Mg2Zn4SSe5 [P3m1] by LDA => E_form -0.82 eV per atom
Na2WMn3O8 [C2/c] by PBE+U => unit-cell edge length a 11.05 Å, lattice parameter b 6.283 Å, unit cell dimension c 11.12 Å, angle β between the conventional lattice vectors a and c 108.2 °
WNbTe4 [P21/m] by PBE+D3(BJ) => E_form -0.25 eV per atom
HfMoSe3Te [P3m1], biaxially strained by +2% in the (0001) plane by rev-vdW-DF2 => unit-cell edge length a 3.550 Å, unit cell dimension c 13.28 Å, density 7.320 g/cm^3, ⟨dNN⟩ 2.659 Å, shortest Hf–X distance (X in the first shell) 2.628 Å, longest Hf–X distance (X = first-shell neighbor) 2.901 Å